DFT results

Q: What does DFT (PBEsol) give for Ti2InGa (P4/mmm)?
A: The density of states N(E) averaged over approximately E_F ± 0.4 eV is 0.751 states/eV per atom.

Q: What does HSE12s give for neutral interstitial Ge in monoclinic Co3NiGe8 (C2, No. 5) (periodic cell with 36 atoms)?
A: The density of states N(E) averaged over approximately E_F ± 0.4 eV is 0.222 states/eV per atom.

Q: What does rev-vdW-DF2 give for orthorhombic CaZn2Sn2 (Fmmm, No. 69)?
A: The density of states N(E) averaged over approximately E_F ± 0.4 eV is 0.243 states/eV per atom.

Task: estimate the hybrid DFT (HSE06) result for substitutional Mn on the Pt site (next to 8 Al, 2 Cu and 1 Pt) in monoclinic Pt2NiCuAl6 (Cm, No. 8) (1-in-6 replacement).
Answer: density of states N(E) averaged over approximately E_F ± 0.4 eV 0.210 states/eV per atom

Q: What does r2SCAN+D3(BJ) give for substitutional Sb on the Se site (next to 3 Zr) in trigonal ZrPtSe2Te2 (P3m1, No. 156) (1-in-8 replacement)?
A: The density of states N(E) averaged over approximately E_F ± 0.4 eV is 0.206 states/eV per atom.

Q: What does DFT (LDA) give for tetragonal CaMg8Rh4 (I4/mmm, No. 139) (remark: doubtful: the average over energy may be far from the value at the Fermi level itself, and can even change the other way)?
A: The density of states N(E) averaged over approximately E_F ± 0.4 eV is 0.498 states/eV per atom.

Q: What does DFT (PBEsol) give for a neutral H interstitial in ZrTiMoIr (F-43m) (32-atom cell)?
A: The density of states N(E) averaged over approximately E_F ± 0.4 eV is 0.692 states/eV per atom.

Q: What does hybrid DFT (HSE06) give for orthorhombic Co3Ni3Si4 (Pmm2, No. 25)?
A: The density of states N(E) averaged over approximately E_F ± 0.4 eV is 0.244 states/eV per atom, the electron spin polarization in an energy window around E_F is -5.88 % and the largest atomic spin magnetic moment is 1.759 μ_B.

Task: estimate the N12 result for a neutral Mo-on-Cu antisite in tetragonal Mo5CuAl2 (P-4m2, No. 115) (periodic cell with 32 atoms).
Answer: density of states N(E) averaged over approximately E_F ± 0.4 eV 0.618 states/eV per atom

Task: estimate the DFT (r2SCAN) result for Ir substituting for Co in CoPd5 (R32) (1 in 4).
Answer: density of states N(E) averaged over approximately E_F ± 0.4 eV 1.105 states/eV per atom, electron spin polarization in an energy window around E_F -34.85 %, total spin magnetic moment of the cell 14.67 μ_B and largest atomic spin magnetic moment 2.359 μ_B

Q: What does BEEF-vdW give for monoclinic Hf3Ta2AlC2 (Cm, No. 8)?
A: The density of states N(E) averaged over approximately E_F ± 0.4 eV is 0.569 states/eV per atom.

Q: What does MN15-L give for substitutional In on the Mg site in cubic MgYAu2 (Fm-3m, No. 225) (1-in-8 replacement)?
A: The density of states N(E) averaged over approximately E_F ± 0.4 eV is 0.536 states/eV per atom.

Task: estimate the DFT (LDA) result for trigonal La10ZnAgPb6 (P-31m, No. 162).
Answer: density of states N(E) averaged over approximately E_F ± 0.4 eV 1.138 states/eV per atom

Task: estimate the WC result for hcp Ag (P63/mmc).
Answer: density of states N(E) averaged over approximately E_F ± 0.4 eV 0.281 states/eV per atom

Task: estimate the DFT (LDA) result for rhombohedral Nb2Fe3Co (R-3m, No. 166).
Answer: density of states N(E) averaged over approximately E_F ± 0.4 eV 1.575 states/eV per atom, electron spin polarization in an energy window around E_F -6.85 % and largest atomic spin magnetic moment 1.122 μ_B

Q: What does OFR2 give for a neutral La-site vacancy in cubic La3AlO (Pm-3m, No. 221) (periodic cell with 40 atoms)?
A: The density of states N(E) averaged over approximately E_F ± 0.4 eV is 0.675 states/eV per atom.

Task: estimate the hybrid DFT (HSE06) result for trigonal TiMo3Ga2C2 (P3m1, No. 156).
Answer: density of states N(E) averaged over approximately E_F ± 0.4 eV 0.345 states/eV per atom

Task: estimate the hybrid DFT (HSE06) result for a neutral Al-site vacancy in cubic Cu7Al (Fm-3m, No. 225) (periodic cell with 32 atoms).
Answer: density of states N(E) averaged over approximately E_F ± 0.4 eV 0.231 states/eV per atom

Task: estimate the DFT (r2SCAN) result for a neutral Ti-site vacancy in cubic Ti3Ga2N (P4_132, No. 213) (periodic cell with 24 atoms).
Answer: density of states N(E) averaged over approximately E_F ± 0.4 eV 0.611 states/eV per atom

Q: What does r2SCAN+rVV10 give for substitutional Ni on the Ru site in orthorhombic Ta2RuCo5 (Cmmm, No. 65) (1-in-4 replacement)?
A: The density of states N(E) averaged over approximately E_F ± 0.4 eV is 0.873 states/eV per atom.

Task: estimate the hybrid DFT (HSE06) result for Zn substituting for Sn in Pt7Sn (Fm-3m) (1 in 4).
Answer: density of states N(E) averaged over approximately E_F ± 0.4 eV 0.776 states/eV per atom

Task: estimate the DFT (LDA) result for orthorhombic VCuAu (Ama2, No. 40).
Answer: density of states N(E) averaged over approximately E_F ± 0.4 eV 0.962 states/eV per atom

Q: What does DFT (LDA) give for the neutral O interstitial in tetragonal CaZn4Ge3 (P4/mmm, No. 123) (periodic cell with 32 atoms) (remark: doubtful)?
A: The density of states N(E) averaged over approximately E_F ± 0.4 eV is 0.203 states/eV per atom.

Task: estimate the DFT (r2SCAN) result for substitutional Al on the Si site in tetragonal CaMnRuSi2 (I-4m2, No. 119) (1-in-10 replacement).
Answer: density of states N(E) averaged over approximately E_F ± 0.4 eV 0.491 states/eV per atom, electron spin polarization in an energy window around E_F -16.31 %, total spin magnetic moment of the cell 13.94 μ_B and largest atomic spin magnetic moment 3.252 μ_B